Calculated properties

HSE predicts that rutile TiO2 (+2% uniaxial strain along [001], other dimensions held) has a calculated smallest direct gap of 3.261 eV. In experiments on unstrained TiO2 (rutile, P42/mnm), the smallest direct gap is 3.2 eV.
HSE06@PBE gives KSe in P-62m (on the lattice of KTe) a calculated smallest direct gap of 2.167 eV.